Simulation summary

[MACE-MPA-0+D3(BJ) (machine-learned potential)] rhombohedral CSe2 in No. 167: enthalpy of formation = 0.69 eV atom⁻¹
[PBEsol+D3] tetragonal ZnGeAs2 in No. 115: DOS near E_F (about ±0.2 eV) = 0.056 states/eV per atom
[PBEsol] hexagonal Na4SrCSe in No. 187: V/N = 24.3 A^3/atom
[PBEsol] K2Al2Se3S in Pm, on the lattice of Rb2Al2Se3S: strong optical absorption onset E_onset at 10 μm⁻¹ = 3.774 eV, reflectance at 589 nm = 13.59 %, refractive index n (λ = 589 nm) = 2.168, Im(ñ) at 589 nm = 0.000, refractive index n (λ = 193 nm) = 1.995, Im(ñ) at 193 nm = 1.824
[PBEsol] tetragonal HfTiIr4Zn2 intermetallic in No. 119, biaxial ε_∥ = +0.8%, (001) plane: DOS near E_F (about ±0.4 eV) = 0.402 states/eV per atom, strain energy = 0.685 meV per atom, mean in-plane stress (negative in compression) = 0.443 GPa
[N12-SX] Ag7Pb in Fm-3m: calculated band-gap energy = 0.00 eV
[PBEsol] Ti4O5 in I4/m: V/N = 9.8 A^3/atom
[PET-OMAD-S (machine-learned potential)] rhombohedral rubidium rhodium sulfide RbRhS2 in No. 160: enthalpy of formation = -0.79 eV atom⁻¹